NbRuP(001) surface [Pnma, No. 62], 3.6 Å film by BEEF-vdW → work function Φ 4.26 eV
MgRh<sub>4</sub>Ge<sub>6</sub>(001) surface [I-42m, No. 121], 4.5 Å film by rev-vdW-DF2 (remark: doubtful) → electronic density of states near the Fermi level (within about 0.2 eV) 0.768 states/eV per atom